Simulation summary

Compound & Symmetry & System & Functional & Result & experimental value \\
\hline
Y3CuGa2Al3 & P-62m & - & LDA & average DOS within approximately ±0.2 eV of the Fermi level 0.403 states/eV per atom & - \\
Ti2NbCN2 & Imm2 & - & LDA (VWN) & average DOS within approximately ±0.2 eV of the Fermi level 0.375 states/eV per atom & - \\
MnCuGa & P63/mmc & +1.6% biaxial strain in the (11-20) plane & PBEsol & average DOS within approximately ±0.2 eV of the Fermi level 0.595 states/eV per atom; spin polarization around the Fermi energy -33.85 %; maximum site-projected spin moment 2.979 μB; E(ε) − E(0) 5.184 meV/atom; mean in-plane stress σ_∥ (positive = tensile) 3.868 GPa & - \\
VO (vanadium monoxide) & P4/nmm & +1.5% shear deformation between [100] and [001] & r2SCAN-L & average DOS within approximately ±0.2 eV of the Fermi level 0.711 states/eV per atom; mean carrier speed at the Fermi energy 3.503 10⁵ m/s; E(ε) − E(0) -0.227 meV/atom; shear stress -0.197 GPa & - \\
RuMn & R-3m & at the lattice parameters of NiMn & PBEsol & average DOS within approximately ±0.2 eV of the Fermi level 1.173 states/eV per atom; mean carrier speed at the Fermi energy 4.369 10⁵ m/s & - \\
ZrIrRhNi & Pmmm & - & PBEsol & average DOS within approximately ±0.2 eV of the Fermi level 0.929 states/eV per atom; mean carrier speed at the Fermi energy 3.483 10⁵ m/s; G_Hill 117.9 GPa; Hill Young's modulus E_H 303.9 GPa; direction-averaged Drude plasma frequency 5.212 eV; directionally averaged resistivity–mean free path product 8.078 10⁻¹⁶ Ω m² & - \\
TiNbRu3Ag & Amm2 & - & mTASK & average DOS within approximately ±0.2 eV of the Fermi level 0.535 states/eV per atom & - \\
Sn2PbSi & P3m1 & - & LDA & average DOS within approximately ±0.2 eV of the Fermi level 0.198 states/eV per atom & - \\
NbCo2 & Immm & - & optB88-vdW & average DOS within approximately ±0.2 eV of the Fermi level 1.420 states/eV per atom; mean carrier speed at the Fermi energy 2.318 10⁵ m/s; spin polarization around the Fermi energy -43.65 %; maximum site-projected spin moment 0.874 μB & - \\
MgCd3 & Pm-3m & at the lattice parameters of MgIn3 & vdW-DF-cx & average DOS within approximately ±0.2 eV of the Fermi level 0.407 states/eV per atom; mean carrier speed at the Fermi energy 12.51 10⁵ m/s & - \\
VNi2Zn & P4/mmm & - & WC & average DOS within approximately ±0.2 eV of the Fermi level 0.635 states/eV per atom; mean carrier speed at the Fermi energy 3.871 10⁵ m/s & - \\
MnTe2 & P-3m1 & - & HSE06 & average DOS within approximately ±0.2 eV of the Fermi level 0.334 states/eV per atom; spin polarization around the Fermi energy 68.10 %; maximum site-projected spin moment 4.069 μB & MnTe2 (cubic, Pa-3): ordered moment = 5 μB (for Mn, 4.2 K) \\
Ir2Ni & P-3m1 & +1% [11-20] uniaxial strain & HISS & average DOS within approximately ±0.2 eV of the Fermi level 0.430 states/eV per atom; spin polarization around the Fermi energy 14.20 %; maximum site-projected spin moment 1.376 μB; E(ε) − E(0) 2.270 meV/atom; uniaxial stress (+ tensile, − compressive) 5.173 GPa & - \\
CaAg2In & Fm-3m & on the lattice of YAg2In & PBEsol & average DOS within approximately ±0.2 eV of the Fermi level 0.424 states/eV per atom; direction-averaged Drude plasma frequency 6.306 eV; directionally averaged resistivity–mean free path product 11.21 10⁻¹⁶ Ω m² & - \\
Sc4AlGaN2 & P-6m2 & at the lattice parameters of Sc4InGaN2 & optB86b-vdW & average DOS within approximately ±0.2 eV of the Fermi level 0.564 states/eV per atom & - \\
WMo3Ru4 & P-6m2 & - & PBEsol+SOC & average DOS within approximately ±0.2 eV of the Fermi level 0.865 states/eV per atom & - \\
AuF (gold(I) fluoride) & I4/mmm & - & v2-sregTM & average DOS within approximately ±0.2 eV of the Fermi level 1.007 states/eV per atom; mean carrier speed at the Fermi energy 1.873 10⁵ m/s & - \\
MnFeAl2 & P4/mmm & - & LDA & average DOS within approximately ±0.2 eV of the Fermi level 0.877 states/eV per atom; mean carrier speed at the Fermi energy 2.613 10⁵ m/s; spin polarization around the Fermi energy -46.16 %; maximum site-projected spin moment 2.000 μB & - \\
Bi2GeS & I-42d & - & PBEsol & average DOS within approximately ±0.2 eV of the Fermi level 0.486 states/eV per atom & - \\
Sc2Al3 & P4/m & - & r²SCAN & average DOS within approximately ±0.2 eV of the Fermi level 0.566 states/eV per atom & - \\
CaRu2Al3 & P4/mmm & - & r2SCAN+rVV10 & average DOS within approximately ±0.2 eV of the Fermi level 0.485 states/eV per atom & - \\
In2GaNAs2 & P3m1 & - & r²SCAN & average DOS within approximately ±0.2 eV of the Fermi level 0.085 states/eV per atom & - \\
HfNbZn2 & Fm-3m & - & WC & average DOS within approximately ±0.2 eV of the Fermi level 1.045 states/eV per atom; mean carrier speed at the Fermi energy 2.472 10⁵ m/s & - \\
CoAuBi3 & P21/m & +1% biaxial strain in the (001) plane & r²SCAN & average DOS within approximately ±0.2 eV of the Fermi level 0.568 states/eV per atom; E(ε) − E(0) 1.173 meV/atom; mean in-plane stress σ_∥ (positive = tensile) 0.830 GPa & - \\
Cu & R-3m & - & PBEsol & average DOS within approximately ±0.2 eV of the Fermi level 0.302 states/eV per atom; mean carrier speed at the Fermi energy 10.14 10⁵ m/s; direction-averaged Drude plasma frequency 8.691 eV; basal-plane Drude plasma energy ħω_p 8.653 eV; bare c-axis plasma frequency ω_p,c 8.765 eV; directionally averaged resistivity–mean free path product 6.807 10⁻¹⁶ Ω m² & Cu (Fm-3m): plasma energy = 9.3 eV (bulk, Drude parameter), plasma energy = 8.7 eV (Drude fit with constant interband permittivity), plasma energy = 8.76 eV (Drude fit to optical data) \\
Si4GeSn3 & R3 & - & r²SCAN & average DOS within approximately ±0.2 eV of the Fermi level 0.268 states/eV per atom & - \\
CoNi5 & P4/mmm & - & r2SCAN+SOC & average DOS within approximately ±0.2 eV of the Fermi level 1.101 states/eV per atom; maximum site-projected spin moment 1.945 μB; largest orbital moment magnitude on any atom 0.071 μB & - \\
MoCo2 & Immm & biaxially strained by +2% in the (001) plane & PBEsol & average DOS within approximately ±0.2 eV of the Fermi level 1.319 states/eV per atom; mean carrier speed at the Fermi energy 2.752 10⁵ m/s; spin polarization around the Fermi energy -38.28 %; maximum site-projected spin moment 0.668 μB; E(ε) − E(0) 13.85 meV/atom; mean in-plane stress σ_∥ (positive = tensile) 9.128 GPa & - \\
Mo4GaC2As & P-6m2 & - & optB88-vdW & average DOS within approximately ±0.2 eV of the Fermi level 0.633 states/eV per atom & - \\
TiAuIn2 & P4/mmm & -1.2% [001] uniaxial strain & mTASK & average DOS within approximately ±0.2 eV of the Fermi level 0.517 states/eV per atom; mean carrier speed at the Fermi energy 4.798 10⁵ m/s & - \\
HfZr2 & P6/mmm & -1% biaxial strain in the (0001) plane & HSE06 & average DOS within approximately ±0.2 eV of the Fermi level 0.516 states/eV per atom; mean carrier speed at the Fermi energy 3.970 10⁵ m/s; E(ε) − E(0) 3.492 meV/atom; mean in-plane stress σ_∥ (positive = tensile) -2.516 GPa & - \\
Ti7Ge & Pm-3 & - & PBEsol & average DOS within approximately ±0.2 eV of the Fermi level 1.661 states/eV per atom; G_Hill 33.22 GPa; Hill Young's modulus E_H 91.22 GPa; elastic stiffness coefficient c11 168.5 GPa; elastic stiffness coefficient c12 95.32 GPa; elastic stiffness coefficient c44 31.14 GPa & - \\